compound, space group, case, theory, remark, result
N2OZr2, I4/mmm, -, DFT-LDA, doubtful, hole mass (harmonic mean over directions) 0.740 m_e
CdO6SiY2, R-3, -, DFT-LDA, -, calculated band gap 3.46 eV
MgCu2SnSe4, I-4, -, SevenNet-0 (machine-learned potential), without LO-TO splitting, highest zone-center phonon frequency 256 cm-1
Mg6SSe5, C2/m, -, PET-OMAD-S (machine-learned potential), -, bulk modulus 65 GPa
Al4AuCaGe2, R-3m, -, PET-OMat-S (machine-learned potential), -, shear modulus (Hill average) 29.86 GPa; Young's modulus (Hill average) 78.37 GPa; elastic constant C11 115.0 GPa; elastic constant C12 54.82 GPa; elastic constant C13 45.93 GPa; elastic constant C33 104.2 GPa
AsBiLu2, R-3m, (0001) in-plane biaxial strain of -1.2%, HSE06 hybrid DFT, -, lowest optical phonon at the zone centre (negative if imaginary) 85.53 cm⁻¹
Al4NP3, R3m, -, r2SCAN meta-GGA, -, calculated band gap 0.87 eV
ClI2Li3, Imm2, (001) in-plane biaxial strain of -0.75%, HSE06 hybrid DFT, -, calculated smallest direct gap 5.247 eV
AuCuV2, P4mm, -, PET-MAD-S 1.6 (machine-learned potential), -, formation energy 0.01 eV/atom
Al3P2As, P3m1, at 2 GPa, DFT (PBEsol), -, lowest optical phonon at the zone centre (negative if imaginary) 72.32 cm⁻¹; mean lattice thermal conductivity at 300 K 45.81 W/(m K); lattice thermal conductivity across the c axis at 300 K 51.43 W/(m K); lattice thermal conductivity along the c axis at 300 K 34.58 W/(m K); mean lattice thermal conductivity at 300 K with a single isotope of each element 45.81 W/(m K)
Ni3CuAl2, P4/mmm, -, HSEsol+SOC, -, volume 11.2 Å³/atom
Au5SrZn, I-4m2, -, PET-OMat-S (machine-learned potential), -, volume 20.2 Å³/atom
Mg3SSe2, P3m1, -, r2SCAN meta-GGA, -, volume 25.0 Å³/atom
GaAl5N5P, R3, -, DFT (PBEsol), -, mean electron effective mass 0.25 m_e
RhScZn4, F-43m, +2.4% strain applied along the [001] axis, DFT (PBEsol), -, lowest optical phonon at the zone centre (negative if imaginary) 89.36 cm⁻¹
AsBaNa, P63/mmc, -, optPBE-vdW, -, formation energy -0.83 eV/atom